Calculated properties

We ran PBE on the (010) surface of orthorhombic tantalum niobium tungsten oxide (TaNbW$_{2}$O$_{8}$) [Cmmm, No. 65] (10.4 Å thin film) and found that its work function is 4.6 eV. We ran PET-OMat-S+D3(BJ) (machine-learned potential) on orthorhombic CsK$_{3}$Ag$_{4}$Ti$_{2}$Te$_{8}$ [Amm2, No. 38] and found that its Voigt–Reuss–Hill shear modulus is 9.60 GPa, its Young's modulus (Voigt–Reuss–Hill average) is 25.38 GPa, its ω$_{max}$(Γ) of the simulation cell is 275.6 1/cm, its mixing enthalpy with respect to P42/mcm Cs$_{2}$Ag$_{2}$TiTe$_{4}$ and P42/mcm K$_{2}$Ag$_{2}$TiTe$_{4}$ is 3.680 meV atom⁻¹, its Poisson's ratio ν$_{H}$ in the Hill approximation is 0.322 and its longitudinal sound speed in the polycrystalline material is 2.658 km/s. When trigonal indium aluminum gallium nitride (In$_{9}$Al$_{2}$GaN$_{12}$) [P31m, No. 157] is calculated with BLYP, the average volume per atom is 15 Å^3/atom. We ran PBE+D3(BJ) on neutral S$_{\mathrm{Pt}}$ in monoclinic tin platinum sulfide (SnPtS$_{4}$) [P2/m, No. 10] (biaxial ε$_{∥}$ = -2.25% in (001) ∥ {10-10}_hex of the parent lattice, cell size 24 atoms) and found that its mean outward displacement of first-shell atoms from the defect site is 0.185 Å and its max. displacement of host atoms is 0.592 Å. When Au$_{\mathrm{Ag}}$ (site 1 of 3) in orthorhombic intermetallic Ag$_{2}$CuSn [Pmm2, No. 25] (25% Au-doped) is calculated with PW91, the DOS within ~0.4 eV of E$_{F}$ is 0.278 states/eV per atom. When neutral Ga$_{\mathrm{Y}}$ in tetragonal intermetallic YCoGa$_{5}$ [P4/mmm, No. 123] (28-atom supercell, elemental reference states) is calculated with PBE, the E$_{form}$ is 3.3 eV. When monoclinic tantalum niobium molybdenum carbide (Ta$_{2}$Nb$_{2}$Mo$_{2}$C$_{3}$) [C2/m, No. 12] is calculated with PBEsol, the calculated E$_{gap}$ is 0.0 eV. We ran PBEsol on neutral Sb$_{\mathrm{Ti}}$ in tetragonal titanium antimonide (TiSb$_{2}$) [I4/mcm, No. 140] (Sb-rich case, periodic cell with 24 atoms) and found that its E$_{form}$ is 1.6 eV. We ran HSE06 on tetragonal Mg$_{2}$SnSiN$_{4}$ [I$\bar{4}$, No. 82] and found that its calculated E$_{gap}$ is 3.3 eV. We ran PW91 on cubic Pd [Fm$\bar{3}$m, No. 225] (remark: doubtful) and found that its DOS within ~0.4 eV of E$_{F}$ is 1.616 states/eV per atom. We ran PBE+D3 on the 1H-CaAlSi(11$\bar{2}$0) surface (8.4 Å thin film) and found that its DOS within ~0.2 eV of E$_{F}$ is 0.513 states/eV per atom. We ran LDA on Au$_{\mathrm{Cd}}$ (site 1 of 5) in monoclinic Cd$_{5}$ZnSSe$_{5}$ [Cm, No. 8] (10% Au-doped) (remark: doubtful) and found that its net spin magnetization integrated over the cell is 0.015 Bohr magnetons and its largest single-site spin moment (m$_{max}$) is 0.003 Bohr magnetons. When the (0001) surface of rhombohedral lutetium sulfide (Lu$_{2}$S$_{3}$) [R$\bar{3}$c, No. 167] (9.0 Å thin film) is calculated with PBEsol, the E$_{vac}$ − E$_{CBM}$ is 4.7 eV. When Sr4H4Br3Cl [I4mm] is calculated with HSE06@PBE, the calculated E$_{gap}$ is 5.1 eV. When monoclinic ordered Sc$_{0.25}$Al$_{0.75}$N [Cm, No. 8] is calculated with PBE, the E$_{f}$ is -1.4 eV atom⁻¹. When orthorhombic ordered Sn$_{0.125}$Si$_{0.375}$Ge$_{0.5}$ [Amm2, No. 38] is calculated with PBEsol, the a-axis lattice constant is 4.022 Å, the length of lattice vector b is 8.056 Å and the c is 11.39 Å. When the (11-20) surface of Ga4AlN3P2 [R3m] (5.1 Å film) is calculated with LDA (remark: doubtful: it includes the strain energy of another functional's geometry), the surface energy γ is 1.1 J m-2. We ran PBEsol on W3MoTe8 [Pm] (remark: doubtful: it includes the strain energy of another functional's geometry) and found that its E$_{f}$ is -0.2 eV atom⁻¹. We ran PBE+D4 on the orthorhombic BiSeCl(001) surface [Pnma, No. 62] (15.0 Å thin film) and found that its valence band maximum below the vacuum level is 5.9 eV. We ran r2SCAN on CrTiHfN3 [Imm2] and found that its DOS within ~0.2 eV of E$_{F}$ is 0.301 states/eV per atom, its spin polarization near E$_{F}$ is -25.64 % and its largest single-site spin moment (m$_{max}$) is 2.819 Bohr magnetons. We ran PBE on the cubic intermetallic Mg$_{2}$Pb(111) surface [Fm$\bar{3}$m, No. 225] (12.0 Å thin film) and found that its DOS within ~0.2 eV of E$_{F}$ is 0.084 states/eV per atom. When hexagonal HfSiC$_{2}$ [P6$_{3}$mc, No. 186] is calculated with PET-OMat-S (machine-learned potential), the B$_{0}$ is 157 GPa. When the tetragonal ordered Sn$_{0.5}$Ge$_{0.5}$O$_{2}$(110) surface [I4$_{1}$md, No. 109] (4.7 Å thin film) is calculated with PBE+D3, the valence band maximum below the vacuum level is 8.3 eV. We ran r2SCAN on neutral V$_{\mathrm{Mo}}$ (11-fold site) in monoclinic intermetallic Mo$_{3}$Al$_{8}$ [C2/m, No. 12] (Al-rich case, periodic cell with 33 atoms) and found that its E$_{form}$ is 1.4 eV.